DFT results

RPBE//r2SCAN+rVV10 gives the removal of one surface atom as NO(g) on initially bare ZrN(100), after adsorbing 28.6 O per nm² (0.84 nm² cell) (remark: not checked against measurements; a rebuilt layer, which a real surface needn't reach; an upper bound; its electronic state is in doubt; the slab may be too thin) a lowest removal energy found among the sites, with any ligands supplied by the surface of 4.89 eV.
RPBE//r2SCAN+rVV10 gives the removal of one surface atom as SiF4(g) on initially unpassivated 4H-SiC(11-20) with 29.8 nm⁻² adsorbed F (1.07 nm² cell) (remark: not checked against measurements; a rebuilt layer, which a real surface needn't reach; an upper bound) a lowest removal energy found among the sites, with any ligands supplied by the surface of -2.58 eV.